Simulation summary

compound; system; method; length of the new Si-As bond in the product [Å]; length of the new N-Ga bond in the product [Å]
unpassivated GaAs(110) surface; reaction SiMe3(NMe2) → SiMe3* + NMe2* (dissociative adsorption), slab model with a 1.35 nm² lateral cell; r²SCAN+rVV10; 2.38; 1.87